DFT results

| formula | method | remark | segregation energy from the same defect in bulk NiAl (negative if bound) [eV] |
|---|---|---|---|
| diffusion of the interstitial N along the Σ3 (111)[1-10] symmetric tilt grain boundary in CsCl-type NiAl | RPBE | not checked against measurements | -1.08 |